Simulation summary

## aluminium phosphide [P-6m2]
DFT (PBE) results
electronic density of states near the Fermi level (within about 0.2 eV): 0.308 states/eV per atom
average electron speed at the Fermi level: 11.30 10⁵ m/s
E − EWZ: 480.9 meV/atom

## Sb2S2Te [I41md]
r²SCAN+D3(BJ) results
E_form: -0.11 eV/atom

## zirconium titanate [I-4m2], +0.8% biaxial strain in the (001) plane
DFT (PBEsol) results
atomic volume: 12.8 Å3/atom

## TiWIr2 [P4/mmm]
MACE-MPA-0 (machine-learned potential) results
lowest zone-center optical phonon frequency (negative if imaginary): 68.84 cm⁻¹